Calculated properties

We ran hybrid DFT (HSE06) on a (100) slab of ordered Sn0.5Ge0.5O2 (No. 65) (9.7-Å-thick slab) and found that its calculated lowest direct band-gap energy E_dir is 2.074 eV.